Calculated properties

r²SCAN+rVV10 predicts that Ba₄As₂S (No. 227) has a field gradient Vzz (Ba) of -9.27 ×10²¹ V/m², a field gradient's asymmetry (Ba) of 0.00, a quadrupole coupling size (Ba) of 52.9 MHz, a highest NQR line (Ba) of 26.5 MHz, a field gradient Vzz (As) of -6.00 ×10²¹ V/m² and a field gradient's asymmetry (As) of 0.00.
r²SCAN predicts that La3InCrS7 (P1) has an electrons per atom (filled shells, La 5d) of 1.7, an electrons per atom (filled shells, La 4f) of 0.2, a band centre from the valence band top (filled shells, La 4f) of -2.78 eV, an electrons per atom (filled shells, Cr 3d) of 4.8, a band centre from the valence band top (filled shells, Cr 3d) of -2.20 eV and an electrons per atom (filled shells, In 5s) of 0.9.
r²SCAN predicts that Ti₃GaO (No. 63) has a formation energy of -1.46 eV/atom.
r²SCAN predicts that Mg₃CoRh₂Sn₃ (No. 189) (remark: metallic, and in good metals electrons carry most of the heat) has a bulk over shear modulus of 2.25, a longitudinal sound speed of 4.74 km/s, a transverse sound speed of 2.51 km/s, a mean sound speed of 2.80 km/s, a Debye temperature of 321 K and a minimum lattice thermal conductivity of 0.81 W/(m K).
r²SCAN gives LiInAs (No. 164) an electrons per atom (filled shells, In 5s) of 1.1, a band centre from the valence band top (filled shells, In 5s) of -6.08 eV, an electrons per atom (filled shells, In 5p) of 1.7, an electrons per atom (filled shells, As 4s) of 1.6, a band centre from the valence band top (filled shells, As 4s) of -11.17 eV and an electrons per atom (filled shells, As 4p) of 4.2.
r²SCAN predicts that SrPd₂Sn₄ (No. 62) has a states at the Fermi level per eV per atom of its element (Sr 4d) of 0.26, a states at the Fermi level per eV per atom of its element (Pd 4d) of 0.24, a states at the Fermi level per eV per atom of its element (Sn 5s) of 0.13 and a states at the Fermi level per eV per atom of its element (Sn 5p) of 0.36.
r²SCAN predicts that Ir-193 Mossbauer data on Sc₅Ir₄Ag (No. 123) has a mean isomer shift against Ir metal of 1.25 mm/s.
r²SCAN+U gives CaLaFeO₄ (No. 20) a quadrupole coupling size (La) of 92.2 MHz, a highest NQR line (La) of 19.4 MHz, a field gradient Vzz (Fe) of 6.62 ×10²¹ V/m² and a field gradient's asymmetry (Fe) of 0.03.
r²SCAN gives Sc₃Co₂Ag (No. 123) (remark: metallic, and in good metals electrons carry most of the heat) a bulk over shear modulus of 1.85, a longitudinal sound speed of 5.23 km/s, a transverse sound speed of 2.93 km/s, a mean sound speed of 3.26 km/s, a Debye temperature of 378 K and a minimum lattice thermal conductivity of 0.93 W/(m K).
r²SCAN predicts that Li2NiH6 (Fm-3m) has a mean Bader charge (Li) of 0.90 e, a mean Bader charge (Ni) of 0.20 e and a mean Bader charge (H) of -0.34 e.
r²SCAN gives Y₂RhAu₃Ga₄ (No. 115) a mean Bader charge (Y) of 1.81 e, a mean Bader charge (Rh) of -0.70 e, a mean Bader charge (Au) of -1.34 e and a mean Bader charge (Ga) of 0.27 e.
r²SCAN+rVV10 shifted to the HSE06 gap gives USbS₄ (No. 10) a refractive index at 589 nm (along a) of 2.73, a refractive index at 589 nm (along b) of 3.49 and a refractive index at 589 nm (along c) of 3.75.
r²SCAN predicts that Mn₂Pd₂PtCu₂ (No. 12) has a formation energy of -0.36 eV/atom.
HSE06 predicts that Ba11Ir4O24 (I41/a) has a calculated band gap of 0.94 eV.
r²SCAN+rVV10 predicts that Na2SrBr4 (Imma) has a field gradient Vzz (Sr) of -2.18 ×10²¹ V/m², a field gradient's asymmetry (Sr) of 0.72, a quadrupole coupling size (Sr) of 16.1 MHz and a highest NQR line (Sr) of 2.57 MHz.
r²SCAN predicts that Mg6In5Bi (Cmmm) has a mean Bader basin volume (Mg) of 8.5 Å³, a mean Bader basin volume (In) of 37.5 Å³ and a mean Bader basin volume (Bi) of 42.7 Å³.
r²SCAN gives RbBS₂O₈ (No. 130) a quadrupole coupling size (B) of 0.172 MHz, a highest NQR line (B) of 0.086 MHz, a field gradient Vzz (S) of -7.00 ×10²¹ V/m², a field gradient's asymmetry (S) of 0.79, a quadrupole coupling size (S) of 11.7 MHz and a highest NQR line (S) of 6.45 MHz.
r²SCAN gives Na₂AgCdCl₅ (No. 36) a r2SCAN gap without the coupling of 3.10 eV.
HSE06 gives C₁₅H₁₇N₃O₅ (No. 4) a calculated band gap of 5.37 eV.
r²SCAN predicts that Ba₂YNbO₆ (BYNO) (No. 201) has a nearest neighbours (Nb–O) of 2.00 Å, a nearest neighbours (Y–O) of 2.24 Å and a nearest neighbours (Ba–O) of 2.95 Å.
r²SCAN gives ZrTiSi2 (P21/m) a field gradient Vzz (Zr) of -1.65 ×10²¹ V/m², a field gradient's asymmetry (Zr) of 0.14, a quadrupole coupling size (Zr) of 7.00 MHz, a highest NQR line (Zr) of 2.09 MHz, a field gradient Vzz (Ti) of -0.35 ×10²¹ V/m² and a field gradient's asymmetry (Ti) of 0.95.
r²SCAN+rVV10 predicts that C4H6S3 (P21/c) has an electron effective mass of 3.60 m_e.
r²SCAN gives La2GeSi3 (Imm2) a formation energy of -0.71 eV/atom.
r²SCAN gives phase III potassium nitrate a calculated band gap of 3.62 eV.